Calculated properties

Task: estimate the r2SCAN+rVV10 shifted to the HSE06 gap result for triclinic C11H10O2 (space group P-1).
Answer: refractive index n_a at 589 nm 1.54, RI at 589 nm (vibration direction 32° from b) 1.90 and RI at 589 nm (20° from the c axis) 2.24

Q: What does r2SCAN+rVV10 give for Rb2Th2S5 (space group Cmce)?
A: The minimum thorium–sulfur bond distance d_min is 2.76 Å and the minimum rubidium–sulfur bond distance d_min is 3.30 Å.

Q: What does r2SCAN give for monoclinic PtSr2Zn2 (space group C2/m)?
A: The ε″ (interband, 3 eV) is 6.3 and the ε″ (interband, 5 eV) is 3.1.

Task: estimate the r2SCAN result for rhombohedral Au2MgZn4 (space group R-3m).
Answer: reflectance at a wavelength of 450 nm 61 %, reflectance at a wavelength of 550 nm 60 %, reflectance at a wavelength of 633 nm 80 % and reflectance at a wavelength of 650 nm 81 %